Simulation summary

[GGA-PBE] Si3C2Ge (C2), neutral Si vacancy (next to 3 C and 1 Ge), 36-atom cell: mean radial shift ⟨Δr⟩ of the defect's first neighbours (negative if inward) = -0.428 Å, maximum host-atom displacement = 1.887 Å
[DFT-LDA] Al5ScN6 (No. 146), neutral N vacancy (V_{N}) (site 2 of 4), 24-atom cell: mean radial shift ⟨Δr⟩ of the defect's first neighbours (negative if inward) = -0.040 Å, maximum host-atom displacement = 0.110 Å